bare TiN(100), reaction RuCp2 → C10H9Ru* + H* (by C-H scission, with the H going to the surface's N; RuCp2 = bis(cyclopentadienyl)ruthenium) at a full inhibitor layer of butanethiol (bound by BuSH → C4H9S* + ½ H2; 5.6 per nm²), 1.78 nm² cell, gas at 10 Pa by transition-state theory on r2SCAN+rVV10 (remark: not checked against measurements; from a constrained structure, not a true saddle; the final products' energy is unknown; the inhibitors move aside, over an unknown barrier; the reference layer relaxed to a lower form; with estimated vibrations) -> log10 of the net rate per site in s⁻¹, ignoring competing reactions (150 °C) -73.0, log10 of the net rate per site in s⁻¹, ignoring competing reactions (250 °C) -59.0, log10 of the net rate per site in s⁻¹, ignoring competing reactions (350 °C) -49.4
a-Si3N4 with an areal density of 4.3 per nm² for NH2 and 4.3 per nm² for NH, reaction N-H* + HfCl4 → N-HfCl3* + HCl at a full inhibitor layer of trichloro(propyl)silane (bound by Si(nPr)Cl3 + H* → SiC3H7Cl2* + HCl; 2.6 per nm²), 1.16 nm² cell, gas at 10 Pa by transition-state theory on rev-vdW-DF2//r2SCAN+rVV10 (remark: not checked against measurements; an unconfirmed saddle; its edge-sharing tetrahedra may be unusually reactive; one patch of a glass that a learned potential made; the slab has a lower form; with estimated vibrations) -> log10 of the net rate per site in s⁻¹, ignoring competing reactions (150 °C) -20.0, log10 of the net rate per site in s⁻¹, ignoring competing reactions (250 °C) -16.5, log10 of the net rate per site in s⁻¹, ignoring competing reactions (350 °C) -14.1